Calculated properties

Calculations on Sr$_{4}$O$_{2}$TeSe in Amm2, No. 38 with GAM (remark: doubtful: the cell and its end members may not have kept one structure) yield an energy of mixing from Sr2OTe and Sr2OSe in the Cmcm structure of 7.867 meV/atom.